Computed values

SrMoFeP2 (I-4m2) (spins up-up-down) was studied in r2SCAN, where its density of states within about 0.4 eV of the Fermi energy equals 0.460 states/eV per atom, its spin polarization P close to the Fermi level equals -4.49 % and its maximum site-projected spin moment equals 2.467 Bohr magnetons.
In3AsS3 (P2_1/m) was studied in r2SCAN, where its density of states within about 0.4 eV of the Fermi energy equals 0.120 states/eV per atom, its G_VRH equals 28.19 GPa, its Young's modulus (Voigt–Reuss–Hill average) equals 72.29 GPa, its Voigt-Reuss-Hill Poisson ratio ν_VRH equals 0.282, its longitudinal sound velocity vl (polycrystalline) equals 4.200 km s⁻¹ and its polycrystalline shear wave velocity equals 2.314 km s⁻¹.
GdY3Cu2O8 (Amm2) (+2% uniaxial strain along [010], other dimensions held) was studied in PBEsol, where its density of states within about 0.4 eV of the Fermi energy equals 0.135 states/eV per atom, its spin polarization P close to the Fermi level equals 7.71 %, its maximum site-projected spin moment equals 6.844 Bohr magnetons, its ΔE vs. the undeformed cell equals 5.627 meV atom⁻¹ and its axial stress under uniaxial loading (tensile positive) equals 7.299 GPa.
MnCr3Pt12 (Im-3m) was studied in LDA, where its density of states within about 0.4 eV of the Fermi energy equals 1.109 states/eV per atom, its spin polarization P close to the Fermi level equals 57.08 % and its maximum site-projected spin moment equals 3.644 Bohr magnetons.
Within PBEsol, VCoGe (Pnma) (-1% biaxial strain in the (100) plane) is found to have a density of states within about 0.4 eV of the Fermi energy of 0.865 states/eV per atom, a ΔE vs. the undeformed cell of 2.705 meV atom⁻¹ and a mean in-plane normal stress in the tension-positive convention of -3.560 GPa.
Within r2SCAN, V2FePtNi4Pd4 (P1) is found to have a density of states within about 0.4 eV of the Fermi energy of 0.859 states/eV per atom, a spin polarization P close to the Fermi level of 20.26 % and a maximum site-projected spin moment of 3.434 Bohr magnetons.
Fe13Ge3 (Pm-3m) was studied in HSE06, where its density of states within about 0.4 eV of the Fermi energy equals 0.345 states/eV per atom, its spin polarization P close to the Fermi level equals -30.80 % and its maximum site-projected spin moment equals 3.079 Bohr magnetons.
SrPbOSe2 (Pnma) was studied in PBEsol, where its density of states within about 0.4 eV of the Fermi energy equals 0.266 states/eV per atom.